First-principles data

crystal, space group, case, functional, remark, ionization potential [eV]
Sb2TeSe2, -, sheet, HSE06@PBE, -, 5.2
W3Se4S2, -, nanosheet, r²SCAN, -, 5.5
(11-20) rhombohedral ordered AlP0.5As0.5 surface, "R3m, rhombohedral", 11.8 Å thick, PBEsol, -, 5.5
(11-20) trigonal lanthanum lutetium oxide surface, "P3m1, trigonal", 3.8 Å thick, PBE, -, 4.6
rhombohedral WSSe, "R3m, rhombohedral", "nanosheet, N = 2 layers", optB86b-vdW, doubtful, 4.5
(11-20) trigonal ordered Si0.5Ge0.25Sn0.25 surface, "P3m1, trigonal", 4.1 Å thick hydrogen-passivated film, PBE, -, 5.4
BiSb3Te6, Pm, "sheet, 2 layers", PBE+D3, -, 4.7
(11-20) trigonal In2NP surface, "P3m1, trigonal", 7.8 Å thick, PBE, -, 5.3
(001) monoclinic silver carbonate surface, -, 14.8 Å thick, HSE06@PBE, -, 7.3
hexagonal diamond Sn, P63/mmc, "(0001) surface, 3.8 Å film, hydrogen-capped", rSCAN, -, 5.1
Sb2S3, C2/m, "sheet, 2 layers", LDA, -, 5.9
(010) orthorhombic In5NP3As surface, "Imm2, orthorhombic", 8.2 Å thick, r²SCAN+D3(BJ), -, 5.1
(001) orthorhombic Pb3SeTe2 surface, "Immm, orthorhombic", 20.1 Å thick, PBE, -, 4.4
GaAl4Sb5, Imm2, "(010) surface, 10.9 Å film", PBEsol, -, 4.8
InGaS2, R3m, "sheet, 4 layers", PBE+D3(BJ), doubtful, 6.2
(100) orthorhombic Zn2CdS3 surface, "Cmc21, orthorhombic", 5.9 Å thick, PBE, -, 6.4
ordered Sc0.5Al0.5N, -, "(11-20) slab, t_film ≈ 8 Å, surface ∥ parent {110}_cubic, outermost Al → In", PW91, -, 3.7
(11-20) rhombohedral ordered Hg0.5Zn0.5Se surface, "R3m, rhombohedral", 8.5 Å thick, PBE+D3(BJ), -, 5.6
rhombohedral BiSbSTe2, "R3m, rhombohedral", "nanosheet, N = 2 layers", LDA, doubtful, 6.0
monoclinic ordered Ge0.5Si0.5P, "Cm, monoclinic", "nanosheet, N = 3 layers", PBE+D3(BJ), doubtful, 4.8
ordered GaP0.5Sb0.5, -, "(11-20) slab, ca. 8 Å thick", PBEsol, -, 4.9
InGaNAs, R3m, "(11-20) surface, 7.1 Å film", LDA, -, 4.8
(010) orthorhombic Ge5Si surface, "Imm2, orthorhombic", 18.0 Å thick hydrogen-passivated film, PBEsol, -, 4.3
(110) chalcopyrite lithium indium telluride surface, -, 4.6 Å thick, rev-vdW-DF2, -, 5.7